First-principles data

With PBEsol ΔSCF on r2SCAN+rVV10 geometries, we obtain for a surface Ru atom (bonded to 9 Ru, and to N of the adsorbate; 0.1 Å above the adsorbate-free surface's top heavy atom) beside intact adsorbed MeNH2 on clean Ru(0001) (coverage 0.99 per nm²) (remark: its lab check passed, but had no case like this) an EB(Ru 3d5/2) (EF = 0, calibrated to one experimental line) of 279.87 eV and a binding energy offset of the ruthenium 3d5/2 photoemission peak from the substrate's own peak of -0.12 eV.